First-principles data

Compound; Space group; System; Method; Remark; Result
Zn(C2H5)(acac)* → Zn(C2H5)* + acac* on Ru(0001); -; acac: acetylacetonate; rev-vdW-DF2; this method missed its lab check; "activation energy (E_a) relative to the adsorbed reactant state 0.11 eV; apparent activation energy relative to the gas-phase reactant -2.48 eV"
Al substituted at the W position in non-crystalline W39Si23N38; -; averaged over sites; RPBE on r²SCAN geometries; "not checked against measurements; a learned potential made the glass; some hops don't start from their lowest state; sites were chosen for an easy hop of the host's atom"; "binding energy with an adjacent tungsten vacancy, positive when binding is favorable 0.00 eV; energy barrier for hopping into an adjacent W vacancy 0.39 eV; vacancy-hop activation energy relative to W self-diffusion (migration barrier difference minus binding energy) -0.89 eV"
wurtzite-phase Al0.67Sc0.33N (0001) layer between two grounded N-terminated TiN (111) contacts; -; 8 cation layers, ordered alloy whose minority cations form zigzag chains, rocksalt TiN pseudomorphic to the film, single ferroelectric domain, abrupt junctions; PBEsol on r²SCAN+rVV10 geometries; "not checked against measurements; the electrode is strained by up to 5.6%"; out-of-plane electric field E_z inside the film (negative if antiparallel to P) 0.1 MV/cm
O vacancy in a stack of monoclinic ZrO2(010) sandwiched between TiN(001) electrodes; -; d = 2.0 Å from the electrode's outermost plane, interface 1, 1 Ti + 2 Zr coordination, 9.2×10¹³ cm^-2; DFT-HSE06; "one site in one model; not checked against measurements"; "E_f at the electrode's E_F (O2 molecule reference) 5.93 eV; E_scav(O), this site → pre-existing V_N in the electrode (negative = exothermic) 1.95 eV; O transfer energy from this site to the nearer interface (negative = favourable) 0.59 eV"
amorphous InGaZnO4 with a low mass density of 4.75 g cm⁻³; -; "Ga atom (bonded to 4 O; 3.03 Å from the defect) at an O vacancy (charge 0; the missing O was bonded to 1 In, 1 Ga and 1 Zn; nearest metals In at 1.7 Å, Ga at 1.7 Å, Zn at 2.4 Å, Ga at 3.0 Å and Zn at 3.7 Å)"; DFT-r2SCAN; "such values missed their lab check; a learned potential made the glass"; "⁷¹Ga quadrupolar coupling constant C_Q 12.9 MHz; η (EFG) 0.73"
a free-standing (100) film of 4 cation layers cut from non-polar orthorhombic (Pbcn) Hf0.5Zr0.5O2; -; indexed on a 4.9 × 5.7 × 5.2 Å cell, Hf and Zr in alternate planes, bare; r²SCAN+rVV10; this method missed its lab check; "percentage change from bulk in the separation of cation layers 1 and 2 (labelled from the surface inwards, mean of upper and lower faces) -1.0 %; percentage change from bulk in the separation of cation layers 2 and 3 (labelled from the surface inwards, mean of upper and lower faces) 0.6 %"
a free-standing (100) film of 6 cation layers cut from antipolar orthorhombic (Pbca) HfO2; -; indexed on a 10.0 × 5.2 × 5.0 Å cell, with 4 H2O taken up on each face per 26 Å² cell; r²SCAN+rVV10; not checked against measurements; "mean cation q_Bader (cation layer 1 from the surface, two-face average) 2.66 e; mean cation q_Bader (cation layer 2 from the surface, two-face average) 2.66 e; mean cation q_Bader (cation layer 3 from the surface, two-face average) 2.66 e"
TiAl3; I4/mmm; Ge migration by the vacancy mechanism, on Al's site, paired with a vacancy of Al; RPBE on r²SCAN geometries; not checked against measurements; E_b(solute–vacancy), with E_b > 0 for attraction 0.12 eV
sapphire (Al2O3); -; C_O-H_i, ground-state structure at each charge state q; DD-r²SCAN; not checked against measurements; "E(1+/0) - E_VBM 3.39 eV; dε(+1/0)/dP, referenced to the VBM -4 meV/GPa; pressure coefficient of E_C − ε(+1/0) 55 meV/GPa"
ZnO; P63mc; O monovacancy at an I₁-type intrinsic stacking fault on the (0001) plane, q = 0; HSE06 on r²SCAN geometries; not checked against measurements; segregation energy at the site closest to the fault plane (negative = bound) -0.005 eV
NiTe; R-3m; r2SCAN structure; HSE06 + Boltzmann transport with a constant mean free path; "not checked against measurements; without dispersion, so weakly bound layers or chains may lie too far apart"; "Δρ_⊥/ρ_0 (orbital, averaged over three axes, Bλ = 100 T·nm) 0.59 %; Δρ_⊥/ρ_0 (orbital, averaged over three axes, Bλ = 1000 T·nm) 19 %; longitudinal orbital magnetoresistance Δρ/ρ at Bℓ = 100 T nm, averaged over three axes 0.27 %; longitudinal orbital magnetoresistance Δρ/ρ at Bℓ = 1000 T nm, averaged over three axes 8.7 %"
titanium–antimony neutral-atom pair in isolation; -; lowest electronic state found, head-on collision, vs. center-of-mass energy; scalar-relativistic LDA; not checked against measurements; "classical turning point at 1 eV 1.864 Å; classical turning point at 3 eV 1.792 Å; classical turning point at 10 eV 1.627 Å; classical turning point at 30 eV 1.399 Å; classical turning point at 100 eV 1.120 Å; classical turning point at 300 eV 0.850 Å"
wurtzite GaN; P63mc; S migration by the vacancy mechanism, path: the lowest for long-range travel within one plane, on N's site, paired with a vacancy of N, charge +2; DFT-r2SCAN; "the pair may not be bound; a rival form or path lies close; not checked against measurements"; "lowest principal value of the migration dipole tensor, P_saddle − ⟨P_ground⟩ with the ground state averaged over its orientations (positive when it dilates the lattice) -4.0 eV; intermediate principal component of the activation elastic dipole, saddle point minus orientation-averaged ground state (positive if it expands the crystal) 0.1 eV; largest principal value of the saddle-point elastic dipole tensor relative to the orientationally averaged ground-state dipole tensor (positive for lattice expansion) 13.4 eV"
amorphous In-Ga-Zn-O (In:Ga:Zn = 3:1:2); -; "O atom (bonded to 2 In, 1 Ga and 1 Zn; 3.29 Å from the defect) at an O vacancy (charge 0; the missing O was bonded to 2 In and 1 Ga; nearest metals In at 1.7 Å, In at 2.3 Å, Ga at 2.4 Å, Ga at 3.1 Å and Zn at 3.5 Å)"; DFT-r2SCAN; "not checked against measurements; a learned potential made the glass; it may ionize in a larger cell; with the core hole its sign may differ"; "initial-state O 1s core-level binding energy shift relative to the O average in the defect-free film 0.57 eV; O 1s binding energy shift in the initial-state approximation, relative to the same atom without the defect 0.07 eV"
SiI3CH3* → SiI2CH3* + I* on Cu(111); -; -; rev-vdW-DF2; -; "d_TS(Si-I), breaking bond 2.72 Å; modulus of the imaginary harmonic frequency of the transition structure on a rigid slab 52 1/cm; q_ads(TS), net Bader charge -0.14 e; zero-point vibrational energy correction to the forward reaction barrier -0.03 eV"
Al5Mo; R-3c; at stoichiometry; RPBE + transition-state theory with r²SCAN vibrations; "the same calculation in r2SCAN missed its lab check on diffusion in compounds; a lower path may exist"; "local Arrhenius slope −k_B ∂ln D/∂(1/T) at 300 °C for net-transport, non-tracer D of Mo within the basal plane 4.49 eV; log10 of the mass-transport (not tracer) diffusion coefficient of Mo in cm²/s at 100 °C in the basal plane -59.1; log10 of the mass-transport (not tracer) diffusion coefficient of Mo in cm²/s at 300 °C in the basal plane -37.9; log10 of the mass-transport (not tracer) diffusion coefficient of Mo in cm²/s at 400 °C in the basal plane -32.1"
reaction iPr-dad* → 2 CH3CH(CH3)NCH* on Ni/Si-terminated NiSi(111); -; iPr-dad: 1,4-diisopropyl-1,4-diazabutadiene; r²SCAN+rVV10//rev-vdW-DF2; "not checked against measurements; the surface itself rearranges"; ΔE_r (each adsorbed species calculated separately) -0.09 eV
Pca2₁ HfO2 with an uncompensated oxygen-vacancy concentration of 1.56% of the O sublattice; -; monodomain (001) film under 0% biaxial epitaxial strain, Hf32O63 cell, long axis along 1, polarization (relative to fluorite) along 3; r²SCAN+rVV10; not checked against measurements; "elastic stiffness C44 99 GPa; elastic stiffness C55 100 GPa; elastic stiffness C66 142 GPa"
hydroxylated m-ZrO2(-111) surface (4.5 bridging OH/nm²); -; "reaction [C4H10O3P]H* + Ru(EtCp)2 → [C4H10O3P]Ru(EtCp)* + EtCpH (Ru(EtCp)2 = bis(ethylcyclopentadienyl)ruthenium) at a full inhibitor layer of butylphosphonic acid (bound by BuPO3H2 + OH* → PC4H10O3* + H2O; 4.5 per nm²), supercell area of 1.33 nm²"; r²SCAN+rVV10; the reference layer relaxed to a lower form; "Bader charge on the reacting O atom in the transition state -1.42 e; Bader charge on the reacting H atom in the transition state 0.45 e; Bader charge on the reacting Ru atom in the transition state 0.77 e; Bader charge on the reacting C atom in the transition state -0.19 e"
Cl-covered Ir(111) at a coverage of 5.2 Cl atoms/nm², starting from the clean surface; -; cell area 0.76 nm²; rev-vdW-DF2//r²SCAN+rVV10; r2SCAN+rVV10 missed its lab check on level shifts; "electronic work function 4.98 eV; Φ(modified) − Φ(unmodified) -0.78 eV"
vacancy-compensated antipolar Pbca-Hf0.5Zr0.5O2 (6.25 cation% Y, 3.12 cation% Ti, 1.56% of O sites vacant); -; zero pressure, one Zr15Hf14Y2TiO63 SQS; DFT (LDA); not checked against measurements; energy relative to the polar orthorhombic Pca2_1 phase -7.9 meV per formula unit
orthorhombic antipolar Hf0.5Zr0.5O2 (space group No. 61, Pbca) containing silicon on 6.25% of its cation sites; -; +2% biaxial strain relative to the polar phase's (111) plane, lowest-energy orientation for this phase, one Hf15Zr15Si2O64 SQS cell; r²SCAN+rVV10; not checked against measurements; calculated energy gap (counting any defect levels) 4.05 eV
the reaction cyclo[CH(SiCl)CHCHCHCH]* → cyclo[CH(Si)CHCHCHCH]* + Cl* on Si-terminated IrSi(011) (axes b < a < c); -; -; RPBE//rev-vdW-DF2; the saddle is mainly another motion than the bond's breaking; activation energy (E_a) relative to the adsorbed reactant state 0.47 eV
low-cristobalite SiO2 (101) facet terminated by single silanols at 4.9/nm²; -; "C atom (in C11H13Hf; bonded to H, 2 C and Hf; one of 10 alike) of the adsorbed product of the step O-H* + HfCp2Me2 → O-Hf(C5H5)2Me* + CH4, coverage = 0.61/nm2"; r²SCAN ΔSCF on r²SCAN+rVV10 geometries; "not checked against measurements; the product may have lower forms"; "core-level C 1s binding-energy shift (relative to C bonded to H, 2 C and Hf in gaseous HfCp2Me2) 0.01 eV; initial-state part of the C 1s shift (relative to C bonded to H, 2 C and Hf in gaseous HfCp2Me2) 0.58 eV; final-state (screening) part of the C 1s shift (relative to C bonded to H, 2 C and Hf in gaseous HfCp2Me2) -0.57 eV"
MoCl5* dissociation to MoCl4* + Cl* on CH3/Mo(110) with 3.6 CH3 species/nm²; -; A = 1.12 nm²; harmonic transition-state theory on optB88-vdW//rev-vdW-DF2; "the same calculation in rev-vdW-DF2 missed its lab check on clean surfaces' barriers; a bond is so stretched that an adsorbate may be little more than its pieces; an adsorbed state may be short-lived; it may split as it lands; the saddle has no imaginary mode on a rigid slab; the layer rearranges into a higher form than its reference, and a lower one may exist; may be too fast, as any rise to the separated fragments isn't counted"; "log10 of the forward rate coefficient in s⁻¹ at 200 °C 9.9; log10 of the forward rate coefficient in s⁻¹ at 300 °C 10.4; log10 of the forward rate coefficient in s⁻¹ at 400 °C 10.7"
Rh2Ge; Pnma; at the r2SCAN equilibrium geometry, lattice constants ordered b < a < c; r²SCAN + SOC; -; "ballistic-limit conductance per cross-sectional area, current crossing the (001) plane 0.503 ×10¹⁵ S/m²; ballistic-limit conductance per cross-sectional area, current crossing the (100) plane 0.469 ×10¹⁵ S/m²; ballistic-limit conductance per cross-sectional area, current crossing the (010) plane 0.462 ×10¹⁵ S/m²; ballistic-limit conductance per cross-sectional area, current crossing the (110) plane 0.471 ×10¹⁵ S/m²; ballistic-limit conductance per cross-sectional area, current crossing the (101) plane 0.492 ×10¹⁵ S/m²; ballistic-limit conductance per cross-sectional area, current crossing the (011) plane 0.493 ×10¹⁵ S/m²"
gaseous HfCl⁻; -; anion of: hafnium monochloride; ωB97M-V//ωB97X-D3(BJ); -; ground-state multiplicity 3
an isolated pair of neutral K and Ge atoms; -; lowest electronic state found, classical scattering by the repulsive part of the potential, by centre-of-mass energy; scalar-relativistic PBE0; not checked against measurements; "momentum-transfer cross section at 100 eV 3.82 Å²; momentum-transfer cross section at 300 eV 2.18 Å²; momentum-transfer cross section at 1000 eV 1.08 Å²; momentum-transfer cross section at 3000 eV 0.530 Å²"
the gas-phase abstraction Al(CH3)2Cl + H → Al(CH2)(CH3)Cl + H2; -; -; ωB97M-V//ωB97X-D3(BJ); -; "enthalpy change from reactants to products at 298 K -17.3 kJ mol⁻¹; free enthalpy of reaction Δ_rG at 100 °C and 1 bar -23.4 kJ mol⁻¹; free enthalpy of reaction Δ_rG at 200 °C and 1 bar -25.7 kJ mol⁻¹; free enthalpy of reaction Δ_rG at 300 °C and 1 bar -28.1 kJ mol⁻¹; free enthalpy of reaction Δ_rG at 400 °C and 1 bar -30.7 kJ mol⁻¹"
copper–technetium neutral-atom pair in isolation; -; energy: CM frame, scattering: classical, potential: repulsive part, state: lowest found; scalar-relativistic PBE0; not checked against measurements; "momentum-transfer cross section at 100 eV 3.89 Å²; momentum-transfer cross section at 300 eV 2.46 Å²; momentum-transfer cross section at 1000 eV 1.39 Å²; momentum-transfer cross section at 3000 eV 0.757 Å²"
perovskite SrTiO3:Y,F (1 Y_Ti + 1 F_O per 8 f.u.); -; most stable configuration found, fully relaxed, P1 symmetry, pseudocubic a ≤ b ≤ c, clamped single-domain values at 0 K; DFT-PBEsol; "the same calculation in r2SCAN+rVV10 missed its lab check; the cell is polar, so this may be a frozen ferroelectric's response; omits the quantum motion that keeps real SrTiO3 non-polar"; "min. principal dielectric constant (static) 43.1; intermediate principal value of the static permittivity tensor 58.5; largest eigenvalue of the static dielectric tensor 68.7"
HfSi; Pnma; (111) surface, outer planes as cut: Si/Hf/Si/Hf at depths of 0.0/0.7/0.8/1.1 Å, axes: 6.9 × 3.8 × 5.2 Å; rev-vdW-DF2; not checked against measurements; work function 4.42 eV